{"formula": "SrPdCuSb2", "sg": "I-4m2", "xc": "r²SCAN", "NN Cu–Sb separation [angstrom]": 2.65, "NN Pd–Sb separation [angstrom]": 2.65, "NN Sr–Sb separation [angstrom]": 3.53}
{"formula": "Fr2YAgI6", "sg": "Fm-3m", "xc": "r²SCAN+rVV10", "NN Ag–I separation [angstrom]": 2.99, "NN Y–I separation [angstrom]": 3.00, "NN Fr–I separation [angstrom]": 4.24}
{"formula": "sodium lutetium telluride NaLuTe2", "sg": "R-3m, No. 166", "xc": "r²SCAN+rVV10", "NN Lu–Te separation [angstrom]": 3.03, "NN Na–Te separation [angstrom]": 3.20}
{"formula": "ScTi5In6", "sg": "Immm", "xc": "r²SCAN", "nearest-neighbour spacing d(Ti–Ti) [angstrom]": 2.97, "NN Ti–In separation [angstrom]": 2.99, "NN Sc–Ti separation [angstrom]": 3.06}
{"formula": "intermetallic Zr2Co2Ag", "sg": "P4/mbm, No. 127", "xc": "r²SCAN", "nearest-neighbour spacing d(Co–Co) [angstrom]": 2.40, "NN Zr–Co separation [angstrom]": 2.64, "NN Co–Ag separation [angstrom]": 2.84}
{"formula": "C36H20F8N4O8", "sg": "P-1", "xc": "r²SCAN+rVV10", "nearest-neighbour spacing d(C–C) [angstrom]": 1.38}
{"formula": "Sc2Pt5Al", "sg": "Pbam", "xc": "r²SCAN", "NN Pt–Al separation [angstrom]": 2.60, "NN Sc–Pt separation [angstrom]": 2.74}
{"formula": "calcium zinc manganese oxide Ca3ZnMnO6", "sg": "R-3c, No. 167", "xc": "r²SCAN+U", "NN Mn–O separation [angstrom]": 1.91, "NN Zn–O separation [angstrom]": 2.15, "NN Ca–O separation [angstrom]": 2.35}